Simulation summary

* VTiLa₂N₅ in Cmc2₁: r2SCAN shifted to the HSE06 gap refractive index in the long-wavelength limit 2.94, ion-clamped dielectric constant 8.62, index of refraction at 589 nm 3.28, static electronic birefringence 0.235, Δn(589 nm) 0.380, lowest photon energy with direct absorption coefficient α_dir ≥ 1 μm⁻¹ 1.92 eV
* Mn₃Ti in C2/m: DFT-r2SCAN average volume per atom 14.3 Å³/atom
* Rh4Sn5 in Fmmm: DFT-r2SCAN spectral extent of optical hyperbolicity 0.00 eV, average interband ε₂ between 800 and 2500 nm 33
* CeCrPO in P4/nmm: DFT-r2SCAN average volume per atom 16.3 Å³/atom